We ran r2SCAN meta-GGA on tetragonal CePu2PN5 [I4/mcm, tetragonal] and found that its nearest neighbours (P–N) is 1.65 Å, its nearest neighbours (Pu–N) is 2.37 Å and its nearest neighbours (Ce–N) is 2.69 Å.
We ran r2SCAN meta-GGA on tetragonal ZrNi9Al2 [P4/mmm, tetragonal] and found that its nearest neighbours (Ni–Al) is 2.48 Å, its nearest neighbours (Ni–Ni) is 2.48 Å and its nearest neighbours (Zr–Ni) is 2.56 Å.
When triclinic BaLaBiNiO6 [P1, triclinic] is calculated with r2SCAN+U, the nearest neighbours (Ni–O) is 2.06 Å, the nearest neighbours (Bi–O) is 2.09 Å, the nearest neighbours (La–O) is 2.45 Å and the nearest neighbours (Ba–O) is 2.62 Å.
We ran r2SCAN meta-GGA on Zr3Ag2Zn4 [P-3m1] and found that its nearest neighbours (Zn–Zn) is 2.55 Å, its nearest neighbours (Ag–Zn) is 2.70 Å and its nearest neighbours (Zr–Zn) is 2.82 Å.
We ran r2SCAN meta-GGA on monoclinic Au5Zn2 [C2/c, monoclinic] and found that its nearest neighbours (Au–Zn) is 2.70 Å.
We ran r2SCAN meta-GGA on monoclinic Sc2Zr3Ni4 [P2_1/c, monoclinic] and found that its nearest neighbours (Ni–Ni) is 2.32 Å, its nearest neighbours (Zr–Ni) is 2.56 Å and its nearest neighbours (Sc–Ni) is 2.69 Å.
When La2WO6 [Pbca] is calculated with r2SCAN meta-GGA, the nearest neighbours (W–O) is 1.79 Å and the nearest neighbours (La–O) is 2.34 Å.
When monoclinic Y6InAs2Te3 [C2/m, monoclinic] is calculated with r2SCAN+rVV10, the nearest neighbours (Y–As) is 2.87 Å, the nearest neighbours (Y–In) is 2.99 Å and the nearest neighbours (Y–Te) is 3.06 Å.
When orthorhombic TiFeSn [Pnma, orthorhombic] is calculated with r2SCAN meta-GGA, the nearest neighbours (Fe–Sn) is 2.61 Å and the nearest neighbours (Ti–Fe) is 2.61 Å.
We ran r2SCAN+rVV10 on monoclinic C4H10ClF2N [P2_1/c, monoclinic] and found that its nearest neighbours (H–N) is 1.04 Å, its nearest neighbours (C–H) is 1.09 Å, its nearest neighbours (C–F) is 1.41 Å and its nearest neighbours (H–Cl) is 2.03 Å.
When orthorhombic Y2(CO3)2(C2O4)·2H2O [Cmcm, orthorhombic] is calculated with r2SCAN+rVV10, the nearest neighbours (H–O) is 0.98 Å, the nearest neighbours (C–O) is 1.25 Å and the nearest neighbours (Y–O) is 2.33 Å.
We ran r2SCAN+rVV10 on trigonal RbKNpBr6 [P-31c, trigonal] and found that its nearest neighbours (Np–Br) is 2.77 Å, its nearest neighbours (K–Br) is 3.26 Å and its nearest neighbours (Rb–Br) is 3.38 Å.
We ran r2SCAN+rVV10 on CdC5ONH5Cl2 [C2/c] and found that its nearest neighbours (N–H) is 1.02 Å, its nearest neighbours (H–C) is 1.08 Å, its nearest neighbours (C–O) is 1.29 Å, its nearest neighbours (Cd–O) is 2.33 Å and its nearest neighbours (H–Cl) is 2.54 Å.
We ran r2SCAN meta-GGA on monoclinic NiIr2 [C2/m, monoclinic] and found that its nearest neighbours (Ir–Ir) is 2.58 Å and its nearest neighbours (Ni–Ir) is 2.60 Å.
When monoclinic CdTi(PO4)2 [C2/m, monoclinic] is calculated with r2SCAN meta-GGA, the nearest neighbours (P–O) is 1.50 Å, the nearest neighbours (Ti–O) is 1.88 Å and the nearest neighbours (Cd–O) is 2.17 Å.
We ran r2SCAN meta-GGA on tetragonal V2MoRh [P4/mmm, tetragonal] and found that its nearest neighbours (V–Mo) is 2.60 Å and its nearest neighbours (V–Rh) is 2.66 Å.